reaction of SiH₃-Cl with aqueous H₃O⁺ that breaks the Si-Cl bond by acid hydrolysis, with 3 extra explicit water molecules and 1 M etchant, via an associative route
functional: B3LYP-D4/C-PCM
remark: this method missed its lab check; probably too high, as the hydronium must stay beside the bond
free energy rise between the two structures that determine the ωB97M-V barrier (25 °C): 67.1 kJ/mol

attack by HF₂⁻(aq) on the SiON model cluster Si(NH₂)₃-OSiH₃ with rupture of the Si–O bond, with 3 extra explicit water molecules and 1 M etchant, via an associative route
functional: B3LYP-D4/C-PCM
remark: this method missed its lab check; probably overstates the barrier, as another protonated group would leave first
free energy rise between the two structures that determine the ωB97M-V barrier (25 °C): 79.0 kJ/mol

aqueous oxidation of the Si-Si bond of Si(SiH3)(PH2)(OH)-SiH3 (a cluster model of silicon with phosphorus) by peracetic acid, multistep oxidation in 1 M etchant with 3 extra explicit solvent waters
functional: B3LYP-D4/C-PCM
remark: this method missed its lab check
free energy rise between the two structures that determine the ωB97M-V barrier (25 °C): 77.7 kJ/mol

HF₂⁻ attack on cluster-modeled low-k organosilicate (Si(CH₃)₂(OH)-OSi(OH)₃) in water with Si-O bond rupture, direct reaction in 1 M etchant without forming an adduct, 3 extra explicit solvent waters
functional: B3LYP-D4/C-PCM
remark: this method missed its lab check; a lower path may exist
free energy rise between the two structures that determine the ωB97M-V barrier (25 °C): 83.5 kJ/mol

Ge–Sn bond cleavage in GeH₂(OH)-SnH₃ (a cluster model of GeSn) by OH⁻ in aqueous solution, direct reaction in 1 M etchant without forming an adduct, 3 extra explicit solvent waters
functional: B3LYP-D4/C-PCM
remark: this method missed its lab check
free energy rise between the two structures that determine the ωB97M-V barrier (25 °C): 82.7 kJ/mol

aqueous-phase oxidation by peroxyacetic acid of the Si-Si bond in silicon modeled as a SiH₂(OH)-SiH₃ cluster, multistep oxidation in 1 M etchant with 3 extra explicit solvent waters
functional: B3LYP-D4/C-PCM
remark: this method missed its lab check
free energy rise between the two structures that determine the ωB97M-V barrier (25 °C): 74.6 kJ/mol

Si–N bond cleavage by F⁻ in the silicon nitride cluster model Si(NH₂)₂F-NH₂ in aqueous solution, with 3 extra explicit water molecules and 1 M etchant, via an associative route
functional: B3LYP-D4/C-PCM
remark: this method missed its lab check; ωB97M-V's Si-N barriers are far below those from measured etch rates
free energy rise between the two structures that determine the ωB97M-V barrier (25 °C): 90.1 kJ/mol

the aqueous cleavage of the Si-O bond of Si(OSiH3)2(OH)-OSiH3 (a cluster model of SiO2) by HCl, 3 further explicit waters, etchant at 1 mol/L, its parts already together, direct path with no adduct
functional: B3LYP-D4/C-PCM
remark: this method missed its lab check
free energy rise between the two structures that determine the ωB97M-V barrier (25 °C): 99.0 kJ/mol